At the PET-OMat-S (machine-learned potential) level, rhombohedral GaYN2 (R3m) shows a polycrystalline shear modulus in the Voigt-Reuss-Hill approximation of 32.06 GPa, an E_Hill of 87.90 GPa, an elastic constant C11 of 159.1 GPa, an elastic constant C12 of 71.61 GPa, an elastic constant C13 of 92.28 GPa and an elastic constant C33 of 209.4 GPa. At the PET-OMat-S (machine-learned potential) level, Nb2WMoO8 (Cmm2) (remark: doubtful: it relaxed to a cell whose proportions differ from the given one's by over 8%) shows a polycrystalline shear modulus in the Voigt-Reuss-Hill approximation of 74.71 GPa and an E_Hill of 198.6 GPa. According to PET-OMat-S (machine-learned potential), trigonal Ir3Ag2Cu (P3m1) has a polycrystalline shear modulus in the Voigt-Reuss-Hill approximation of 70.01 GPa, an E_Hill of 186.9 GPa, an elastic constant C11 of 347.6 GPa, an elastic constant C12 of 148.5 GPa, an elastic constant C13 of 111.9 GPa and an elastic constant C33 of 276.2 GPa. At the MACE-MPA-0 (machine-learned potential) level, trigonal Ba3ZrHf2O9 (P-3m1) shows a polycrystalline shear modulus in the Voigt-Reuss-Hill approximation of 92.86 GPa, an E_Hill of 232.4 GPa, an elastic constant C11 of 276.5 GPa, an elastic constant C12 of 92.36 GPa, an elastic constant C13 of 99.03 GPa and an elastic constant C33 of 269.6 GPa. According to PBE, YHF2 (P4/mmm) has a polycrystalline shear modulus in the Voigt-Reuss-Hill approximation of 25.20 GPa, an E_Hill of 66.04 GPa, an elastic constant C11 of 204.3 GPa, an elastic constant C12 of 12.64 GPa and an elastic constant C13 of 6.76 GPa. At the PET-MAD-S 1.6 (machine-learned potential) level, ScAlN2 (R-3m) shows a polycrystalline shear modulus in the Voigt-Reuss-Hill approximation of 172.1 GPa, an E_Hill of 409.4 GPa, an elastic constant C11 of 471.8 GPa, an elastic constant C12 of 110.9 GPa, an elastic constant C13 of 73.35 GPa and an elastic constant C33 of 515.9 GPa. At the GFN1-xTB (tight binding) level, monoclinic In6PAs5 (Cm) shows a polycrystalline shear modulus in the Voigt-Reuss-Hill approximation of 14.32 GPa, an E_Hill of 39.51 GPa, a polycrystalline Poisson's ratio ν (Hill average) of 0.380, a hardness (Vickers, empirical estimate) of 2.162 GPa, a polycrystalline P-wave velocity of 3.686 km s⁻¹ and an aggregate shear-wave velocity VS of 1.622 km s⁻¹. According to EAM (force field), B2 CoFe (Pm-3m) has a polycrystalline shear modulus in the Voigt-Reuss-Hill approximation of 68.37 GPa, an E_Hill of 182.9 GPa, an elastic constant C11 of 221.8 GPa, an elastic constant C12 of 170.8 GPa, an elastic constant C44 of 129.0 GPa and a polycrystalline Poisson's ratio ν (Hill average) of 0.338. At the PET-OMat-S (machine-learned potential) level, hexagonal Ta3Al3C5 (P6_3/mmc) shows a polycrystalline shear modulus in the Voigt-Reuss-Hill approximation of 127.6 GPa, an E_Hill of 318.0 GPa, an elastic constant C11 of 373.1 GPa, an elastic constant C12 of 133.0 GPa, an elastic constant C13 of 135.9 GPa and an elastic constant C33 of 327.3 GPa. According to PET-MAD-S 1.6 (machine-learned potential), trigonal InGaSb2 (P3m1) has a polycrystalline shear modulus in the Voigt-Reuss-Hill approximation of 24.60 GPa, an E_Hill of 62.29 GPa, an elastic constant C11 of 79.41 GPa, an elastic constant C12 of 29.86 GPa, an elastic constant C13 of 21.33 GPa and an elastic constant C33 of 95.36 GPa. At the GFN1-xTB (tight binding) level, orthorhombic Pb3CdSeTe3 (Amm2) shows a polycrystalline shear modulus in the Voigt-Reuss-Hill approximation of 30.13 GPa, an E_Hill of 79.58 GPa, a polycrystalline Poisson's ratio ν (Hill average) of 0.321, a polycrystalline P-wave velocity of 3.644 km s⁻¹, an aggregate shear-wave velocity VS of 1.872 km s⁻¹ and a ΘD (elastic) of 203.5 K. At the PET-OMat-S (machine-learned potential) level, orthorhombic InAl11 (Amm2) shows a polycrystalline shear modulus in the Voigt-Reuss-Hill approximation of 9.71 GPa and an E_Hill of 27.80 GPa.